Calculated properties

the aqueous SiH<sub>3</sub>-Br + HF reaction (Si-Br cleavage) (plus 3 explicit H2O, etchant conc. 1 M, proceeding associatively) was studied in r²SCAN-D4/SMD//B3LYP-D4 (remark: this method missed its lab check), where its Gibbs energy barrier at 25 °C (largest rise from the reactants or any minimum reached first) equals 21.6 kJ/mol and its log10 of the Eyring rate per bond in s⁻¹ (25 °C, 1 mol/L of etchant) equals 9.0. a shorted capacitor of polar (Pca21) Hf0.5Zr0.5O2 (001) on Ti-ended TiN(111) and under Al(111) (8 cation planes thick, ordered alloy, rock-salt TiN and fcc Al strained to fit the film, abrupt single-domain model, polarization counted from cubic fluorite, at the bottom electrode) was studied in LDA on r²SCAN+rVV10 geometries (remark: the same calculation in r2SCAN+rVV10 missed its lab check; the top electrode is strained by up to 6.9%; an electrode reconstructed; includes any change in the interface's bonding), where its change in the electron barrier on polarization switching (pointing away from the electrode minus toward it) equals 0.55 eV. Within r²SCAN ΔSCF on r²SCAN+rVV10 geometries, a Cl atom (bonded to W, and to Ir of the surface; Cl-W 2.78 Å, Cl-surface Ir 2.38 Å) of intact adsorbed WOCl4 on pristine Ir(111) (coverage 0.98 × 10¹⁴ cm⁻²) (remark: not checked against measurements; partly dissociated, with a bond stretched by over 18%; at best metastable, as a reacted form is lower) is found to have a core-level Cl 2p3/2 binding-energy shift (relative to Cl bonded to W in gaseous WOCl4, after adding the adsorbate-free surface's work function) of -2.76 eV, an initial-state part of the Cl 2p3/2 shift (relative to Cl bonded to W in gaseous WOCl4, after adding the adsorbate-free surface's work function) of -0.13 eV and a final-state (screening) part of the Cl 2p3/2 shift (relative to Cl bonded to W in gaseous WOCl4, after adding the adsorbate-free surface's work function) of -2.63 eV. Within rev-vdW-DF2, the reaction Rh(MeCp)(chd)(g) + 12 H2O(g) → Rh(s) + C6H6(g) + 6 CO2(g) + 33/2 H2(g) (chd: 1,3-cyclohexadiene) (remark: this method missed its lab check, putting depositions too far uphill) is found to have an electronic reaction energy of 5.18 eV, a reaction free energy with each gas at 1 bar (200 °C) of -3.22 eV, a reaction free energy with each gas at 1 bar (300 °C) of -4.36 eV and a reaction free energy with each gas at 1 bar (400 °C) of -5.55 eV.